Simulation summary

* fcc Au(111)/orthorhombic Sr3Sn2O7(001) interface, fit 2: r²SCAN+rVV10 shortest interfacial contact distance 2.12 Å, interface dipole potential step ΔV 0.269 eV